Computed values

crystal & space group & method & bulk modulus B0 [GPa] \\
\hline
InRh4NbMg2 & #123 & PBEsol & 173 \\
In2Pd & #140 & SevenNet-0 (machine-learned potential) & 78 \\